First-principles data

## amorphous indium zinc oxide with an atomic In:Zn ratio of 5:1, In atom (bonded to 5 O; to 6 O without the defect; 2.18 Å from the defect) at an O vacancy (charge +2; the missing O was bonded to 1 In and 2 Zn; nearest metals In at 2.2 Å, Zn at 2.3 Å, Zn at 2.5 Å, In at 3.2 Å and In at 3.7 Å)
LAK on r2SCAN geometries results
remark: such values missed their lab check, which had only other elements; a learned potential made the glass
quadrupole coupling constant C_Q of ¹¹⁵In: 294 MHz

## amorphous In-Ga oxide (In:Ga = 2:1), In atom (bonded to 6 O; to 5 O without the defect; 3.60 Å from the defect) at interstitial H (charge -1; as H on metal; nearest metals Ga at 1.7 Å, In at 2.2 Å, In at 2.8 Å, Ga at 2.9 Å and Ga at 3.1 Å)
LAK on r2SCAN geometries results
remark: such values missed their lab check, which had only other elements; a learned potential made the glass; the structure isn't a minimum in HSE06; usually not the lowest form at this charge
quadrupole coupling constant C_Q of ¹¹⁵In: -170 MHz